HfNi2Al5 (I4/mmm)
functional: HSE06 hybrid DFT
formation enthalpy: -0.6 eV per atom

Ca2RuNbO6 (C2/m)
functional: r2SCAN meta-GGA
average DOS within approximately ±0.2 eV of the Fermi level: 0.238 states/eV per atom
spin polarization near E_F: -99.69 %
maximum atom-resolved spin moment: 0.818 μB